First-principles data

[r2SCAN meta-GGA] monoclinic LaY2Ni4Ga2 (space group C2/m, no. 12): principal component of the electric field gradient at the gallium site = 8.42 ×10²¹ V/m², EFG asymmetry parameter η at the Ga site = 0.29, absolute value of the nuclear quadrupole coupling constant of gallium = 34.8 MHz, highest ν_NQR(Ga) = 17.7 MHz
[r2SCAN+rVV10] RbAgS3 (space group C2/c): principal component of the electric field gradient at the rubidium site = 3.30 ×10²¹ V/m², EFG asymmetry parameter η at the Rb site = 0.14, absolute value of the nuclear quadrupole coupling constant of rubidium = 10.7 MHz, highest ν_NQR(Rb) = 5.35 MHz, principal component of the electric field gradient at the silver site = -21.0 ×10²¹ V/m², EFG asymmetry parameter η at the Ag site = 0.01
[r2SCAN+U] trigonal AcScNpO6 (space group P-31c, no. 163): principal component of the electric field gradient at the oxygen site = 2.23 ×10²¹ V/m², EFG asymmetry parameter η at the O site = 0.32, absolute value of the nuclear quadrupole coupling constant of oxygen = 1.38 MHz, highest ν_NQR(O) = 0.405 MHz
[r2SCAN+rVV10] TlAgCeCl6 (space group P-31c): principal component of the electric field gradient at the thallium site = -1.70 ×10²¹ V/m², EFG asymmetry parameter η at the Tl site = 0.00, principal component of the electric field gradient at the silver site = 0.77 ×10²¹ V/m², EFG asymmetry parameter η at the Ag site = 0.00, principal component of the electric field gradient at the chlorine site = -4.59 ×10²¹ V/m², EFG asymmetry parameter η at the Cl site = 0.44